At the ωB97X-D3(BJ) level, the gas-phase ligand exchange Ni(CH2CHCH2)Cp + Ga(CH3)3 → Ni(CH3)Cp + Ga(CH2CHCH2)(CH3)2 shows a Ni-C distance (new bond in the first product) of 1.95 Å, a Ni-C Mayer bond order (new bond in the first product) of 1.05, a Hirshfeld charge on the Ni in the first product of 0.28 e, a Ga-C distance (new bond in the second product) of 1.99 Å, a Ga-C Mayer bond order (new bond in the second product) of 1.19 and a Hirshfeld charge on the Ga in the second product of 0.48 e.